Calculated properties

Al-doped 4H-SiC (10^20.1 cm⁻³) grown at 2050 °C with an anion share of 1 by HSE06 defect energies in mass action → log10 hole carrier concentration (cm-3) 19.06, log₁₀ of the concentration of compensating charges in cm⁻³ 17.07, supersaturation (μ − μ_sat) -0.0332 eV